DFT results

1. NiNa2O2 [Cmc21]: hybrid DFT (HSE06) theoretical smallest valence-to-conduction band separation at the same k-point 4.05 eV
2. MgBeS2 [P3m1]: r²SCANh theoretical smallest valence-to-conduction band separation at the same k-point 4.52 eV, volumetric mass density 2.41 g cm⁻³
3. VAgRb2Cl6 [C2/m]: hybrid DFT (HSE06) theoretical smallest valence-to-conduction band separation at the same k-point 2.65 eV
4. ZnBiNa3S4 [R3m]: r²SCAN+rVV10 theoretical smallest valence-to-conduction band separation at the same k-point 1.64 eV
5. calcium gadolinium aluminum oxide [I4mm]: DFT (PBE) theoretical smallest valence-to-conduction band separation at the same k-point 2.87 eV; vs measured: CaGdAlO4 (I4/mmm): band gap 4.5 eV (single crystal)
6. Au2TlI3 [C2/m]: hybrid DFT (HSE06) theoretical smallest valence-to-conduction band separation at the same k-point 2.11 eV
7. HfSc2CdO6 [R3]: hybrid DFT (HSE06) theoretical smallest valence-to-conduction band separation at the same k-point 5.26 eV
8. NiIBr [P63mc]: hybrid DFT (HSE06) theoretical smallest valence-to-conduction band separation at the same k-point 2.68 eV
9. TlLiS2 [I-42d]: hybrid DFT (HSE06) theoretical smallest valence-to-conduction band separation at the same k-point 2.20 eV
10. NaAlP8 [C2]: hybrid DFT (HSE06) theoretical smallest valence-to-conduction band separation at the same k-point 0.84 eV
11. MnBaO2 [P21/c]: r²SCAN+U theoretical smallest valence-to-conduction band separation at the same k-point 1.79 eV
12. double perovskite Cs2AgAsCl6 [Fm-3m]: hybrid DFT (HSE06) theoretical smallest valence-to-conduction band separation at the same k-point 3.25 eV
13. Rb2BaOsO6 [R-3]: hybrid DFT (HSE06) theoretical smallest valence-to-conduction band separation at the same k-point 2.30 eV, volumetric mass density 5.62 g cm⁻³
14. MnSe2O5 [C2/c]: r²SCAN+U theoretical smallest valence-to-conduction band separation at the same k-point 2.82 eV
15. TlTi2SbO6 [R3]: hybrid DFT (HSE06) theoretical smallest valence-to-conduction band separation at the same k-point 3.27 eV
16. LiAlSi2N4 [Pc]: hybrid DFT (HSE06) theoretical smallest valence-to-conduction band separation at the same k-point 6.34 eV, volumetric mass density 3.14 g cm⁻³, ΔE vs. competing phases 1 meV atom⁻¹